Simulation summary

With ωB97M-V//ωB97X-D3(BJ), we obtain for the gas-phase ion-pair formation e⁻ + AlCl(AsH3) → Al(AsH3)⁺ + Cl⁻ + e⁻ (remark: not checked against measurements) a thermochemical threshold energy at 0 K of 6.81 eV.

With CCSD(T)//ωB97X-D3(BJ), we obtain for the gas-phase dissociative electron attachment e⁻ + MoCl2(NMe2) → MoCl(NMe2)⁻ + Cl (remark: not checked against measurements; a ground state's spin is unsure) a thermochemical threshold energy at 0 K of 3.21 eV.